Computed values

Crystal	Space group	Case	Method	Result
HgPbO3	R32	-2% biaxial strain in the (0001) plane	r2SCAN	E_strained − E_unstrained 8.854 meV atom⁻¹; average in-plane stress (σ_xx + σ_yy)/2 (tensile > 0) -4.656 GPa
Au₂P₃	#12	ε_[010] = +1.6%, uniaxial	vdW-DF-cx	calculated bandgap 0.0 eV
ordered Mg₀.₂₅Zn₀.₇₅Se	#166	-	PBE	calculated bandgap 0.0 eV
Hf2SiN4	I-42d	-	PBE0@PBE	calculated bandgap 3.5 eV